Simulation summary

At the r²SCAN+rVV10 level, the reaction Ru(chd)(CO)3 → C9H7O3Ru* + H* (by C-H scission, on the surface's metal atoms; Ru(chd)(CO)3 = tricarbonyl(1,3-cyclohexadiene)ruthenium) at a full inhibitor layer of butylphosphonic acid (bound by BuPO3H2 → PC4H10O3* + ½ H2; 5.6 per nm²) on TiN (100), bare (1.78 nm² cell) (remark: not checked against measurements; a surface atom is drawn up, over an unknown barrier; from a constrained structure, not a true saddle; its electronic state is in doubt) shows an ETS relative to the separated reactants of 9.36 eV, an activation barrier from the adsorbed state of 9.73 eV and a change in transition-state energy on inhibition, inhibited minus uninhibited, most favourable site on each surface of 9.71 eV.
At the RPBE//r²SCAN+rVV10 level, the reaction O-H* + O-Zr(NMe2)3* → (O)2Zr(NMe2)2* + HNMe2 (later ligand exchange; following O-H* + Zr(NMe2)4 → O-Zr(NMe2)3* + HNMe2; the grafted Zr is bonded to one O and two OH of the surface) on hydroxyl-covered α-Al2O3(0001) surface bearing 15.3 bridging OH groups nm⁻² (1.37 nm² cell) (remark: r2SCAN+rVV10 missed its lab check on barriers) shows a forward activation energy of 0.19 eV, an Ea,rev (from adsorbed products) of 0.34 eV and an effective energy barrier including the desorption step (largest climb from any state to any later state) of 0.19 eV.
According to PBEsol ΔSCF on r²SCAN+rVV10 geometries, an O atom (in CO; bonded to C) of reacted COS (split into CO (on Ir) and S (on Ir)) on O-covered Ir(111) (0.25 ML, fcc sites, 2×2) (coverage 0.98 per nm²) (remark: its lab check passed, but had no case like this; other products may be lower) has an O 1s binding energy (referenced to the Fermi level, calibrated to one measured line) of 532.21 eV.
According to r²SCAN-D4/SMD//B3LYP-D4 with no outer waters, the aqueous conversion of [Sb(H3SiO4)(OH)2(H2O)] (seesaw, singlet, ligand bound by 1 O, protonated at O ×3) to [Sb(H3SiO4)(OH)2] (trigonal pyramidal, singlet, ligand bound by 1 O, protonated at O ×3) (balanced by liquid water; ligand, in any protonation state: silicate) (remark: not checked against measurements) has a standard free energy change ΔG° at 25 °C of -8.3 kJ/mol.
At the PBEsol (partly with r²SCAN force constants) + T-matrix and Boltzmann transport level, B_{C} in 4H-silicon carbide (4H polytype, quasi-cubic (k) C site, neutral, 1 unpaired electron, 1e20 defects/cm³, averaged over directions) (remark: the same calculation in r2SCAN missed its lab check; leaves out scattering by the defect's spin or reorientation; rough, as its electronic state depends on the k-points; the force constants are rough; sensitive to a small gap between the defect's levels) shows a drop in κ_lat at room temperature of 45 % and an extra thermal resistivity at room temperature of 1.9 m K/kW.
At the B2GP-PLYP-D3(BJ)//ωB97X-D3(BJ) level, gas-phase negative ion formation via e⁻ + MoOCl(NH2) → MoCl(NH2)⁻ + O (remark: not checked against measurements; a ground state's spin is unsure) shows a thermodynamic threshold energy at 0 K of 5.60 eV.
According to r²SCAN+rVV10, a coherent epitaxial Ta layer on a one-monolayer-thick WS2 sheet (1 monolayer) has a surface work function of 4.68 eV, a d_min(first layer–S_sub) of 2.38 Å, a Bader atomic charge averaged over the first layer of 0.76 e, a top-layer spin magnetic moment per atom (Hirshfeld, absolute value) of 0.00 Bohr magnetons and a d-band center (εd) of the topmost layer relative to EF of 0.60 eV.
At the PBE0-D3(BJ)//ωB97X-D3(BJ) level, the gas-phase ion-pair formation e⁻ + RuO2Br2 → RuOBr2⁺ + O⁻ + e⁻ (remark: not checked against measurements) shows a thermodynamic threshold energy at 0 K of 11.71 eV.
At the ωB97M-V//PBE0-D3(BJ) level, the gas-phase reaction AsI3 + NH3 → AsI2(NH2) + HI (remark: not checked against measurements) shows a ΔH(298 K) of reaction of 56.8 kJ/mol, a reaction Gibbs free energy at 298 K and 1 bar of 53 kJ/mol, a reaction Gibbs free energy at 500 K and 1 bar of 49 kJ/mol and a reaction Gibbs free energy at 700 K and 1 bar of 43 kJ/mol.
According to ωB97M-V//ωB97X-D3(BJ), gaseous Al(OiPr)2 (name: diisopropoxoaluminium) (remark: not checked against measurements) has an IE_v of 7.70 eV, an adiabatic IP (cation undergoes rearrangement) of 6.35 eV, an EA_v of 1.15 eV, an adiabatic EA of 1.67 eV and an anion VDE of 2.06 eV.
At the CCSD(T)//ωB97X-D3(BJ) level, the gas-phase oxygen transfer Ir(MeCp) + N2O → IrO(MeCp) + N2 (remark: the same calculation in ωB97M-V missed its lab check on transition metals' reaction enthalpies; strong spin-orbit coupling is left out) shows a molar reaction enthalpy ΔrH at T = 298 K of -534.9 kJ/mol.
At the r²SCAN+rVV10 level, the reaction O-H* + HfCl4 → O-HfCl3* + HCl at a full inhibitor layer of dichlorodimethylsilane (bound by SiMe2Cl2 + H* → SiC2H6Cl* + HCl; 2.8 per nm²) on a-SiO2 with a surface OH coverage of 4.1 per nm² (1.45 nm² cell) (remark: one patch of a glass that a learned potential made; the slab has a lower form) shows a QTAIM charge of the reacting O atom at the transition state of -1.50 e, a QTAIM charge of the reacting H atom at the transition state of 0.48 e, a QTAIM charge of the reacting Hf atom at the transition state of 2.50 e and a QTAIM charge of the reacting Cl atom at the transition state of -0.49 e.
According to r2SCAN, P on N's site in wurtzite GaN (P63mc) (charge 0, C3v symmetry, local vibrational mode: the 2nd highest of 2, degenerate, in a phonon gap) has a kinetic energy distribution (KED) fraction for the P atom in the defect of 0.73, a greater of the fractional contributions to the mode kinetic energy from the 2 Ga neighbours 2.20 Å away from the P of the defect of 0.12, a lower of the kinetic energy distribution (KED) fractions for the 2 gallium atoms 2.20 Å from the defect's phosphorus of 0.11 and an angle between the c axis and the displacement of the defect P atom of 87 deg.
According to r2SCAN, an O atom (bonded to 1 In, 1 Ga and 1 Zn; 2.89 Å from the defect) at interstitial H (charge -1; as H on metal; nearest metals Ga at 1.6 Å, Ga at 1.8 Å, Ga at 2.6 Å, Zn at 2.7 Å and Zn at 3.4 Å) in a-InGaZnO4 (low density, 5.24 g/cc) (remark: not checked against measurements; a learned potential made the glass; usually not the lowest form at this charge; without the cell's charged background, about 0.2 eV higher per unit of positive charge; with the core hole its sign may differ) has an initial-state chemical shift of the O 1s binding energy from its mean in the defect-free film of -0.55 eV and a change in the atom's initial-state O 1s binding energy on introducing the defect of -0.04 eV.
According to HSE06, vacant O site near the boundary between non-crystalline SiO2 and non-crystalline InGaZnO4 (model 2) (2.3 Å into the amorphous InGaZnO4 from interface 1) (remark: one site in one model; one charge is only metastable; the glass itself may hold the carrier; the defect moves or rebonds away from this site; includes a wider rearrangement of the stack; an unsure charge correction; a lower structure may be missing; this method missed its lab check) has a +2/0 trap level above the valence band edge of amorphous InGaZnO4 of 3.37 eV.
At the r²SCAN+rVV10 level, the planar-constrained layered hexagonal phase of GaN with scandium occupying entire c-axis columns at a cation fraction of 50% (stress-free, Ga24Sc24N48 cell) shows a Ga effective coordination number of 4.3, a mean bond distance of Ga to its bonded neighbours of 2.023 Å, a Sc effective coordination number of 4.8, a mean bond distance of Sc to its bonded neighbours of 2.138 Å, a N effective coordination number of 4.5 and a mean bond distance of N to its bonded neighbours of 2.078 Å.
According to rev-vdW-DF2, SiBr2Cl on a C54 TiSi2(131) surface terminated by both Si and Ti atoms (indexed with a < b < c) (remark: this method missed its lab check) has an E_form using HCl, SiH4, HBr and H2 gases as references of -4.70 eV.
According to r²SCAN on HSE06 geometries, C_{i} in baddeleyite (zirconia) (charge +3, spin 1/2, about C1 symmetry, nucleus: O with 1 C at 1.35 Å and 3 Zr at 2.21 to 2.35 Å, 1.35 Å from the atom with the most spin) (remark: this charge is never the stable one) has a CQ(¹⁷O) of -7.63 MHz and a site spin magnetisation (Voronoi-cell integration) of 0.095 electrons.
According to r2SCAN, an O atom (bonded to 2 In, 1 Ga and 1 Zn; 2.90 Å from the defect) at an O vacancy holding one H (charge +1; as H on metal; the missing O was bonded to 2 In, 1 Ga and 1 Zn; nearest metals Zn at 1.9 Å, In at 2.2 Å, Ga at 2.4 Å, In at 2.6 Å and Zn at 3.1 Å) in a-InGaZnO (In:Ga:Zn = 2:1:2) (remark: not checked against measurements; a learned potential made the glass; without the cell's charged background, about 0.2 eV higher per unit of positive charge; with the core hole its sign may differ) has an initial-state chemical shift of the O 1s binding energy from its mean in the defect-free film of 0.44 eV and a change in the atom's initial-state O 1s binding energy on introducing the defect of -0.06 eV.
According to PBE0-D3(BJ)//ωB97X-D3(BJ), the gas-phase ion-pair formation e⁻ + Mo(NtBu)Br2 → MoBr2⁻ + NtBu⁺ (rearranged) + e⁻ (remark: not checked against measurements) has a thermodynamic threshold energy at 0 K of 8.12 eV.
At the PBE0-D3(BJ)//ωB97X-D3(BJ) level, gaseous GeMe(NMe2) (name: (dimethylamido)(methyl)germanium) (remark: not checked against measurements) shows an IE_v of 8.12 eV, an adiabatic ionisation energy of 7.73 eV, an adiabatic EA of 0.13 eV and an anion VDE of 0.46 eV.
According to rev-vdW-DF2, Cu(hfac)2 adsorbed on Al-terminated θ-CuAl2(001) precovered with 0.5 hfac per nm² (1.83 nm² cell, hfac: hexafluoroacetylacetonate) (remark: an adsorbed state may be short-lived; it may split as it lands) has a longest O-C bond length in the adsorbate of 1.49 Å, a d_max(C-C) within the adsorbate of 1.53 Å and a longest C-F bond length in the adsorbate of 1.41 Å.
According to HSE06 (relaxed in HSE06), the F dopant at the O site of amorphous In-Ga-O with cation ratio In:Ga = 2:1 (at an O site originally bonded to Ga at 1.86 Å, Ga at 1.94 Å, In at 2.26 Å) (remark: a learned potential made the glass; not checked against measurements; one site in one model; includes a lasting rearrangement of the glass) has an Ec − ε(+/−) of -1.16 eV.
At the harmonic transition-state theory on RPBE//rev-vdW-DF2 level, CCCCC* decomposition to CCC* + C2* on an Al-terminated γ-TiAl(110) slab (remark: the saddle has no imaginary mode on a rigid slab; the barrier may be too low, as DFT didn't follow the whole path) shows a log₁₀ of the forward rate constant kf (s⁻¹) at 200 °C of -0.4, a log₁₀ of the forward rate constant kf (s⁻¹) at 300 °C of 2.1, a log₁₀ of the forward rate constant kf (s⁻¹) at 400 °C of 3.8 and a log10 of the backward rate constant in site⁻¹ s⁻¹ at 300 °C and unit coverages of 3.5.